Calculated properties

* Ba6Sr3Pd [R-3m]: r²SCAN shear modulus 5.7 GPa, Young's modulus 14.3 GPa, Poisson ratio 0.27, density 3.40 g/cm³, hydrostatic bulk modulus 10.4 GPa, universal anisotropy index 0.58
* Sr2InSn2 [C2/m]: r²SCAN shear modulus 17.0 GPa, Young's modulus 44.2 GPa, Poisson ratio 0.30, density 5.41 g/cm³, hydrostatic bulk modulus 36.5 GPa, universal anisotropy index 1.4
* V2Mo2C3 [C2/m]: r²SCAN shear modulus 166 GPa, Young's modulus 409 GPa, Poisson ratio 0.23, density 7.40 g/cm³, hydrostatic bulk modulus 250 GPa, universal anisotropy index 0.19
* ZrFe5 [P6/mmm]: r²SCAN shear modulus 85.0 GPa, Young's modulus 215 GPa, Poisson ratio 0.26, density 7.39 g/cm³, hydrostatic bulk modulus 151 GPa, universal anisotropy index 0.08
* glauberite Na2Ca(SO4)2: r²SCAN shear modulus 28.6 GPa, Young's modulus 71.9 GPa, Poisson ratio 0.26, density 2.82 g/cm³, hydrostatic bulk modulus 47.6 GPa, universal anisotropy index 0.63 [expt.: density = 2.8 g/cm³ (glauberite, given as specific gravity)]
* Cs2H2SiP4O14 [P-1]: r²SCAN shear modulus 11.8 GPa, Young's modulus 30.5 GPa, Poisson ratio 0.29, density 3.18 g/cm³, hydrostatic bulk modulus 21.3 GPa, universal anisotropy index 2.4
* C4H11GaN2S2 [P21/c]: r2SCAN+rVV10 shear modulus 8.3 GPa, Young's modulus 22.0 GPa, Poisson ratio 0.32, density 1.89 g/cm³, hydrostatic bulk modulus 20.0 GPa, universal anisotropy index 1.0
* EuIrGe2 [Cmcm]: r²SCAN shear modulus 31.1 GPa, Young's modulus 84.5 GPa, Poisson ratio 0.36, density 9.91 g/cm³, hydrostatic bulk modulus 97.9 GPa, universal anisotropy index 0.47
* BiZnInS4 [Imma]: r²SCAN shear modulus 26.6 GPa, Young's modulus 70.8 GPa, Poisson ratio 0.33, density 5.27 g/cm³, hydrostatic bulk modulus 70.3 GPa, universal anisotropy index 0.38
* Sc3Mg2Ag4 [P-3m1]: r²SCAN shear modulus 26.7 GPa, Young's modulus 71.3 GPa, Poisson ratio 0.34, density 5.79 g/cm³, hydrostatic bulk modulus 72.8 GPa, universal anisotropy index 2.0
* CaMnGe2O6 [C2/c]: r2SCAN+U shear modulus 47.1 GPa, Young's modulus 122 GPa, Poisson ratio 0.30, density 4.49 g/cm³, hydrostatic bulk modulus 96.4 GPa, universal anisotropy index 0.61
* Sn4SbSe3 [I4/mmm]: r2SCAN+rVV10 shear modulus 24.5 GPa, Young's modulus 64.0 GPa, Poisson ratio 0.31, density 6.36 g/cm³, hydrostatic bulk modulus 55.4 GPa, universal anisotropy index 2.0
* VCoRhIr [Pmmm]: r²SCAN shear modulus 150 GPa, Young's modulus 377 GPa, Poisson ratio 0.26, density 13.1 g/cm³, hydrostatic bulk modulus 260 GPa, universal anisotropy index 0.64
* Au2BiSb2 [R-3m]: r2SCAN+rVV10 shear modulus 7.2 GPa, Young's modulus 21.0 GPa, Poisson ratio 0.45, density 10.4 g/cm³, hydrostatic bulk modulus 75.1 GPa, universal anisotropy index 14
* Ba4Sr3Ca4 [C2/m]: r²SCAN shear modulus 7.3 GPa, Young's modulus 18.0 GPa, Poisson ratio 0.24, density 2.74 g/cm³, hydrostatic bulk modulus 11.3 GPa, universal anisotropy index 3.2
* Ba(NO3)Cl [Pnma]: r²SCAN shear modulus 16.1 GPa, Young's modulus 42.1 GPa, Poisson ratio 0.31, density 3.94 g/cm³, hydrostatic bulk modulus 35.3 GPa, universal anisotropy index 0.46 [expt.: density = 4.64 g/cm³ (X-ray density, X-ray diffraction)]